Calculations on O<sub>4</sub>Te<sub>3</sub>U<sub>4</sub> (I4/mmm) (+3% strain applied along the [001] axis) with DFT (r2SCAN) (remark: doubtful) yield an average DOS within approximately ±0.4 eV of the Fermi level of 0.924 states/eV per atom and a spin polarization around the Fermi energy of 99.00 %.

With DFT (PBEsol), we obtain for CrN<sub>4</sub>TiW<sub>2</sub> (P3m1) (biaxially strained by -2.4% in the (0001) plane) an average DOS within approximately ±0.4 eV of the Fermi level of 0.474 states/eV per atom, an E<sub>strain</sub> of 28.00 meV per atom and a mean in-plane stress (negative in compression) of -20.46 GPa.

With MS1, we obtain for HfNbPt<sub>2</sub>S<sub>8</sub> (C2/m) an average DOS within approximately ±0.4 eV of the Fermi level of 0.224 states/eV per atom.

Calculations on Al<sub>6</sub>Ba<sub>5</sub> (P-6m2) with LDA+SOC yield an average DOS within approximately ±0.4 eV of the Fermi level of 0.675 states/eV per atom.

With DFT (r2SCAN), we obtain for Fe<sub>2</sub>Pd<sub>5</sub> (C2/c) (-2.4% strain applied along the [010] axis) an average DOS within approximately ±0.4 eV of the Fermi level of 0.659 states/eV per atom, a spin polarization around the Fermi energy of -60.43 % and a highest spin magnetic moment among all atomic sites of 3.394 Bohr magnetons.

With TM, we obtain for HfZrTi2Nb4Ge4 (Amm2) an average DOS within approximately ±0.4 eV of the Fermi level of 0.564 states/eV per atom.

With hybrid DFT (HSE06), we obtain for AgIn<sub>9</sub>Ni<sub>5</sub> (P31m) (biaxially strained by +2% in the (0001) plane) an average DOS within approximately ±0.4 eV of the Fermi level of 0.257 states/eV per atom and a mean in-plane stress (negative in compression) of 3.314 GPa.

With optB86b-vdW, we obtain for NbMo15 (Pm-3m) an average DOS within approximately ±0.4 eV of the Fermi level of 0.616 states/eV per atom.